Computed values

DFT-r2SCAN gives an O atom (bonded to 2 Ga and 2 Zn at 1.84 to 2.09 Å) in amorphous In-Ga-Zn-O (In:Ga:Zn = 1:2:1) (defect-free, quenched sample 5) (remark: such values missed their lab check; a learned potential made the glass) a NQCC C_Q for ¹⁷O of -2.61 MHz and an electric field gradient asymmetry parameter of 0.56.